At the r2SCAN+rVV10 level, Ac₃MgAgAs₄ (0001) [No. 160] (remark: may be polar) shows a surface energy σ of 0.92 J/m^2.